First-principles data

PbHg4S5 in I4/mmm by HSE06 hybrid DFT (remark: doubtful: it includes the strain energy of another functional's geometry) → ΔHf -0.08 eV atom⁻¹